{"compound": "MgBe2S3", "space_group": "No. 9", "method": "r2SCAN meta-GGA", "remark": "signs depend on the cell's orientation", "electronic part of the linear electro-optic coefficient r33 [pm/V]": 0.36, "electronic part of the linear electro-optic coefficient r11 [pm/V]": -0.37, "electronic part of the linear electro-optic coefficient r21 [pm/V]": 0.35, "electronic part of the linear electro-optic coefficient r62 [pm/V]": 0.35, "electronic part of the linear electro-optic coefficient r42 [pm/V]": -0.26, "electronic part of the linear electro-optic coefficient r51 [pm/V]": -0.26}
{"compound": "NaGe2N3", "space_group": "No. 36", "method": "r2SCAN meta-GGA", "remark": "signs depend on the cell's orientation", "electronic part of the linear electro-optic coefficient r13 [pm/V]": -0.82, "electronic part of the linear electro-optic coefficient r23 [pm/V]": -0.43, "electronic part of the linear electro-optic coefficient r33 [pm/V]": 0.93, "electronic part of the linear electro-optic coefficient r51 [pm/V]": -0.88, "electronic part of the linear electro-optic coefficient r42 [pm/V]": -0.43}
{"compound": "CaCu2SiSe4", "space_group": "No. 121", "method": "r2SCAN meta-GGA", "remark": "signs depend on the cell's orientation", "electronic part of the linear electro-optic coefficient r41 [pm/V]": 1.47, "electronic part of the linear electro-optic coefficient r63 [pm/V]": 1.40}
{"compound": "La2Cu2O2SeS", "space_group": "No. 99", "method": "r2SCAN meta-GGA", "remark": "signs depend on the cell's orientation", "electronic part of the linear electro-optic coefficient r51 [pm/V]": 0.10, "electronic part of the linear electro-optic coefficient r33 [pm/V]": 0.08, "electronic part of the linear electro-optic coefficient r13 [pm/V]": 0.09}
{"compound": "Mg3Hg2Se5", "space_group": "No. 119", "method": "r2SCAN and r2SCAN+rVV10", "remark": "signs depend on the cell's orientation", "electronic part of the linear electro-optic coefficient r51 [pm/V]": 4.18, "electronic part of the linear electro-optic coefficient r13 [pm/V]": 3.64}
{"compound": "MgGaON", "space_group": "No. 29", "method": "r2SCAN meta-GGA", "remark": "signs depend on the cell's orientation", "electronic part of the linear electro-optic coefficient r33 [pm/V]": 0.13, "electronic part of the linear electro-optic coefficient r13 [pm/V]": 0.05, "electronic part of the linear electro-optic coefficient r23 [pm/V]": 0.08, "electronic part of the linear electro-optic coefficient r51 [pm/V]": 0.05, "electronic part of the linear electro-optic coefficient r42 [pm/V]": 0.07}
{"compound": "Ag2GaAlO4", "space_group": "No. 82", "method": "r2SCAN meta-GGA", "remark": "signs depend on the cell's orientation", "electronic part of the linear electro-optic coefficient r63 [pm/V]": 5.42, "electronic part of the linear electro-optic coefficient r41 [pm/V]": 5.64, "electronic part of the linear electro-optic coefficient r13 [pm/V]": 0.33, "electronic part of the linear electro-optic coefficient r51 [pm/V]": 0.34}
{"compound": "chalcopyrite InGaP2", "method": "r2SCAN meta-GGA", "remark": "signs depend on the cell's orientation", "electronic part of the linear electro-optic coefficient r63 [pm/V]": -2.53, "electronic part of the linear electro-optic coefficient r41 [pm/V]": -2.57}
{"compound": "Ge2SeS", "space_group": "R3m", "method": "r2SCAN and r2SCAN+rVV10", "remark": "signs depend on the cell's orientation", "electronic part of the linear electro-optic coefficient r33 [pm/V]": 7.33, "electronic part of the linear electro-optic coefficient r51 [pm/V]": 0.37, "electronic part of the linear electro-optic coefficient r22 [pm/V]": -1.56, "electronic part of the linear electro-optic coefficient r13 [pm/V]": 0.29}
{"compound": "La3GaO6", "space_group": "No. 36", "method": "r2SCAN meta-GGA", "remark": "signs depend on the cell's orientation", "electronic part of the linear electro-optic coefficient r51 [pm/V]": -0.38, "electronic part of the linear electro-optic coefficient r13 [pm/V]": -0.39, "electronic part of the linear electro-optic coefficient r23 [pm/V]": -0.26, "electronic part of the linear electro-optic coefficient r33 [pm/V]": 0.52, "electronic part of the linear electro-optic coefficient r42 [pm/V]": -0.25}
{"compound": "Ga7AlP8", "space_group": "No. 216", "method": "r2SCAN meta-GGA", "remark": "signs depend on the cell's orientation", "electronic part of the linear electro-optic coefficient r41 [pm/V]": 1.85}
{"compound": "C8H6CdClN3O3S", "space_group": "P21", "method": "r2SCAN and r2SCAN+rVV10", "remark": "signs depend on the cell's orientation", "electronic part of the linear electro-optic coefficient r41 [pm/V]": -0.06, "electronic part of the linear electro-optic coefficient r61 [pm/V]": -0.03, "electronic part of the linear electro-optic coefficient r12 [pm/V]": -0.02, "electronic part of the linear electro-optic coefficient r43 [pm/V]": -0.09, "electronic part of the linear electro-optic coefficient r52 [pm/V]": -0.04, "electronic part of the linear electro-optic coefficient r63 [pm/V]": -0.06}
{"compound": "Ba2YAlS5", "space_group": "No. 36", "method": "r2SCAN and r2SCAN+rVV10", "remark": "signs depend on the cell's orientation", "electronic part of the linear electro-optic coefficient r23 [pm/V]": -0.57, "electronic part of the linear electro-optic coefficient r42 [pm/V]": -0.58, "electronic part of the linear electro-optic coefficient r33 [pm/V]": -0.43, "electronic part of the linear electro-optic coefficient r13 [pm/V]": 0.39, "electronic part of the linear electro-optic coefficient r51 [pm/V]": 0.41}
{"compound": "Na5Nd4Si4O16F", "space_group": "No. 82", "method": "r2SCAN meta-GGA", "remark": "signs depend on the cell's orientation", "electronic part of the linear electro-optic coefficient r63 [pm/V]": 0.00, "electronic part of the linear electro-optic coefficient r41 [pm/V]": 0.00, "electronic part of the linear electro-optic coefficient r13 [pm/V]": 0.13, "electronic part of the linear electro-optic coefficient r51 [pm/V]": 0.13}
{"compound": "WMo3Se2S6", "space_group": "No. 156", "method": "r2SCAN and r2SCAN+rVV10", "remark": "signs depend on the cell's orientation", "electronic part of the linear electro-optic coefficient r33 [pm/V]": -0.19, "electronic part of the linear electro-optic coefficient r22 [pm/V]": 0.16, "electronic part of the linear electro-optic coefficient r51 [pm/V]": -0.06, "electronic part of the linear electro-optic coefficient r13 [pm/V]": -0.03}
{"compound": "KBePO4", "space_group": "No. 33", "method": "r2SCAN meta-GGA", "remark": "signs depend on the cell's orientation", "electronic part of the linear electro-optic coefficient r42 [pm/V]": -0.38, "electronic part of the linear electro-optic coefficient r23 [pm/V]": -0.38, "electronic part of the linear electro-optic coefficient r13 [pm/V]": 0.00, "electronic part of the linear electro-optic coefficient r33 [pm/V]": 0.31, "electronic part of the linear electro-optic coefficient r51 [pm/V]": 0.00}
{"compound": "melilite-type Sr2ZnGe2OS6", "method": "r2SCAN meta-GGA", "remark": "signs depend on the cell's orientation", "electronic part of the linear electro-optic coefficient r63 [pm/V]": 0.13, "electronic part of the linear electro-optic coefficient r41 [pm/V]": 0.12}
{"compound": "MoO3", "space_group": "No. 7", "method": "r2SCAN meta-GGA", "remark": "signs depend on the cell's orientation", "electronic part of the linear electro-optic coefficient r33 [pm/V]": -7.01, "electronic part of the linear electro-optic coefficient r62 [pm/V]": -4.90, "electronic part of the linear electro-optic coefficient r11 [pm/V]": -6.26, "electronic part of the linear electro-optic coefficient r21 [pm/V]": -4.07, "electronic part of the linear electro-optic coefficient r31 [pm/V]": -0.44, "electronic part of the linear electro-optic coefficient r23 [pm/V]": -0.36}
{"compound": "HfZr3O8", "space_group": "No. 121", "method": "r2SCAN meta-GGA", "remark": "signs depend on the cell's orientation", "electronic part of the linear electro-optic coefficient r41 [pm/V]": 0.09, "electronic part of the linear electro-optic coefficient r63 [pm/V]": 0.08}
{"compound": "Mg2TeSe", "space_group": "No. 160", "method": "r2SCAN and r2SCAN+rVV10", "remark": "signs depend on the cell's orientation", "electronic part of the linear electro-optic coefficient r13 [pm/V]": 0.69, "electronic part of the linear electro-optic coefficient r22 [pm/V]": 0.90, "electronic part of the linear electro-optic coefficient r51 [pm/V]": 0.69, "electronic part of the linear electro-optic coefficient r33 [pm/V]": -1.35}
{"compound": "Ge2TeS2", "space_group": "No. 9", "method": "r2SCAN and r2SCAN+rVV10", "remark": "signs depend on the cell's orientation", "electronic part of the linear electro-optic coefficient r62 [pm/V]": 9.44, "electronic part of the linear electro-optic coefficient r21 [pm/V]": 7.52, "electronic part of the linear electro-optic coefficient r11 [pm/V]": 2.19, "electronic part of the linear electro-optic coefficient r53 [pm/V]": -2.54, "electronic part of the linear electro-optic coefficient r31 [pm/V]": -3.22, "electronic part of the linear electro-optic coefficient r13 [pm/V]": -1.85}
{"compound": "BaAg2GeSeS3", "space_group": "No. 1", "method": "r2SCAN and r2SCAN+rVV10", "remark": "signs depend on the cell's orientation", "electronic part of the linear electro-optic coefficient r43 [pm/V]": -0.96, "electronic part of the linear electro-optic coefficient r53 [pm/V]": -0.49, "electronic part of the linear electro-optic coefficient r11 [pm/V]": 1.38, "electronic part of the linear electro-optic coefficient r22 [pm/V]": 0.99, "electronic part of the linear electro-optic coefficient r62 [pm/V]": -0.53, "electronic part of the linear electro-optic coefficient r21 [pm/V]": -0.60}
{"compound": "β-SnF2", "space_group": "P212121", "method": "r2SCAN meta-GGA", "remark": "signs depend on the cell's orientation", "electronic part of the linear electro-optic coefficient r41 [pm/V]": -0.08, "electronic part of the linear electro-optic coefficient r63 [pm/V]": -0.08, "electronic part of the linear electro-optic coefficient r52 [pm/V]": -0.08}
{"compound": "Li4TaNb3O12", "space_group": "No. 146", "method": "r2SCAN meta-GGA", "remark": "signs depend on the cell's orientation", "electronic part of the linear electro-optic coefficient r33 [pm/V]": 3.77, "electronic part of the linear electro-optic coefficient r51 [pm/V]": 0.96, "electronic part of the linear electro-optic coefficient r13 [pm/V]": 0.93, "electronic part of the linear electro-optic coefficient r22 [pm/V]": -0.07, "electronic part of the linear electro-optic coefficient r11 [pm/V]": 0.04, "electronic part of the linear electro-optic coefficient r41 [pm/V]": 0.00}
{"compound": "ZnGa2Te3Se", "space_group": "No. 1", "method": "r2SCAN and r2SCAN+rVV10", "remark": "signs depend on the cell's orientation", "electronic part of the linear electro-optic coefficient r41 [pm/V]": 4.40, "electronic part of the linear electro-optic coefficient r63 [pm/V]": 4.47, "electronic part of the linear electro-optic coefficient r52 [pm/V]": 4.36, "electronic part of the linear electro-optic coefficient r23 [pm/V]": 0.87, "electronic part of the linear electro-optic coefficient r42 [pm/V]": 0.92, "electronic part of the linear electro-optic coefficient r51 [pm/V]": -0.29}
{"compound": "Ag3AuS2", "space_group": "No. 155", "method": "r2SCAN meta-GGA", "remark": "signs depend on the cell's orientation", "electronic part of the linear electro-optic coefficient r11 [pm/V]": -2.19, "electronic part of the linear electro-optic coefficient r41 [pm/V]": 0.00}
{"compound": "BaSrCa2Sb2O", "space_group": "No. 107", "method": "r2SCAN and r2SCAN+rVV10", "remark": "signs depend on the cell's orientation", "electronic part of the linear electro-optic coefficient r13 [pm/V]": -0.83, "electronic part of the linear electro-optic coefficient r51 [pm/V]": -0.95, "electronic part of the linear electro-optic coefficient r33 [pm/V]": -0.20}
{"compound": "Hf2ZrNi4Sb4", "space_group": "No. 121", "method": "r2SCAN meta-GGA", "remark": "signs depend on the cell's orientation", "electronic part of the linear electro-optic coefficient r41 [pm/V]": 1.59, "electronic part of the linear electro-optic coefficient r63 [pm/V]": 1.55}
{"compound": "Y3AlO6", "space_group": "Cmc21", "method": "r2SCAN meta-GGA", "remark": "signs depend on the cell's orientation", "electronic part of the linear electro-optic coefficient r23 [pm/V]": -0.12, "electronic part of the linear electro-optic coefficient r33 [pm/V]": 0.33, "electronic part of the linear electro-optic coefficient r51 [pm/V]": -0.21, "electronic part of the linear electro-optic coefficient r13 [pm/V]": -0.21, "electronic part of the linear electro-optic coefficient r42 [pm/V]": -0.12}
{"compound": "half-Heusler ZrNiGe", "space_group": "No. 216", "method": "r2SCAN meta-GGA", "remark": "signs depend on the cell's orientation", "electronic part of the linear electro-optic coefficient r41 [pm/V]": 2.04}
{"compound": "In4AsP3", "space_group": "No. 215", "method": "r2SCAN and r2SCAN+rVV10", "remark": "signs depend on the cell's orientation", "electronic part of the linear electro-optic coefficient r41 [pm/V]": 3.65}
{"compound": "MgSb2F12", "space_group": "No. 5", "method": "r2SCAN and r2SCAN+rVV10", "remark": "signs depend on the cell's orientation", "electronic part of the linear electro-optic coefficient r12 [pm/V]": 0.01, "electronic part of the linear electro-optic coefficient r22 [pm/V]": -0.02, "electronic part of the linear electro-optic coefficient r41 [pm/V]": 0.00, "electronic part of the linear electro-optic coefficient r61 [pm/V]": 0.01, "electronic part of the linear electro-optic coefficient r52 [pm/V]": 0.00, "electronic part of the linear electro-optic coefficient r43 [pm/V]": -0.01}